DFT results

According to LAK, a nanosheet of MgSn3O4 (remark: doubtful) has an ionization potential of 5.6 eV.
At the rVV10 level, a nanosheet of CrMoO6 (remark: doubtful) shows an ionization potential of 8.9 eV.
At the DFT-PBE level, a sheet of InCl shows an ionization potential of 5.2 eV.
According to revPBE, a nanosheet of zirconium chloronitride has an ionization potential of 6.4 eV.
At the DFT-PBEsol level, a nanosheet of GeBi2Te4 (remark: doubtful) shows an ionization potential of 4.6 eV.
At the DFT (LDA) level, a nanosheet of Sb4S3SeTe2 (remark: doubtful) shows an ionization potential of 5.3 eV.
According to DFT (LDA), a nanosheet of Bi2Se2Te (+0.8% biaxial strain in its plane) has an ionization potential of 6.1 eV.
According to HSE06@PBE, a nanosheet of ordered In0.375Ga0.625Se (+1% biaxial strain in its plane) has an ionization potential of 6.2 eV.
At the hybrid DFT (HSE06) level, a nanosheet of AsSbSe2Te (remark: doubtful) shows an ionization potential of 5.5 eV.
At the DFT (LDA) level, a nanosheet of ordered GaTe0.5Se0.5 (remark: doubtful) shows an ionization potential of 5.6 eV.
At the DFT (LDA) level, a sheet of HfZrS4 shows an ionization potential of 6.5 eV.
According to hybrid DFT (HSE06), a sheet of CdZnCl4 has an ionization potential of 8.8 eV.
At the hybrid DFT (HSE06) level, a sheet of W2S3Se (+1.5% biaxial strain in its plane) (remark: doubtful) shows an ionization potential of 5.8 eV.
According to DFT-PBE, a sheet of SnBiSbTe4 (+1% uniaxial strain in its plane, at right angles to a shortest lattice vector) has an ionization potential of 5.1 eV.
According to SCAN, a nanosheet of antimony(III) sulfide (-0.5% biaxial strain in its plane) has an ionization potential of 6.0 eV.
According to DFT (r2SCAN), a nanosheet of ordered SnS0.5Se1.5 has an ionization potential of 6.4 eV.
At the PBEsol+D3 level, a sheet of Bi2AsSb3Se4Te5 (+2.4% uniaxial strain along a shortest lattice vector) (remark: doubtful) shows an ionization potential of 4.9 eV.
According to DFT (r2SCAN), a nanosheet of BiSbS3 (+0.75% uniaxial strain in its plane, at right angles to a shortest lattice vector) (remark: doubtful) has an ionization potential of 6.2 eV.
At the DFT (r2SCAN) level, a sheet of SnS (on the lattice of PbS) shows an ionization potential of 5.0 eV.
According to DFT-PBEsol, a nanosheet of BiSbSeTe2 (remark: doubtful) has an ionization potential of 5.1 eV.
At the DFT-PBEsol level, a nanosheet of SnPt3Se8 shows an ionization potential of 5.5 eV.
According to HSEsol, a sheet of WMoO6 (remark: doubtful) has an ionization potential of 9.3 eV.
According to DFT-PBEsol, a nanosheet of In6Se5S (+2% uniaxial strain along a shortest lattice vector, other dimensions held) (remark: doubtful) has an ionization potential of 6.0 eV.
According to DFT-PBE, a nanosheet of BiVBr6 (+3% uniaxial strain along a shortest lattice vector, other dimensions held) has an ionization potential of 5.8 eV.
According to DFT-PBEsol, a nanosheet of Bi2SeTe2 (+1% uniaxial strain in its plane, at right angles to a shortest lattice vector) (remark: doubtful) has an ionization potential of 6.0 eV.
At the hybrid DFT (HSE06) level, a nanosheet of ScSbSeTe2 (remark: doubtful) shows an ionization potential of 4.6 eV.
According to DFT (r2SCAN), a sheet of Hf2TiS6 has an ionization potential of 6.4 eV.
According to DFT-PBE, a nanosheet of ordered GeS0.5Se0.5 has an ionization potential of 4.7 eV.
According to MS2, a nanosheet of ordered MoS1.5Se0.5 (-2.4% biaxial strain in its plane) (remark: doubtful) has an ionization potential of 6.1 eV.
According to PBE+D3(BJ), a nanosheet of Bi2OSe2 (on the lattice of Bi2OS2) has an ionization potential of 5.3 eV.
According to DFT (r2SCAN), a nanosheet of AlBP2 has an ionization potential of 5.4 eV.
At the HSE06@PBE level, a sheet of InS (-1% biaxial strain in its plane) shows an ionization potential of 6.2 eV.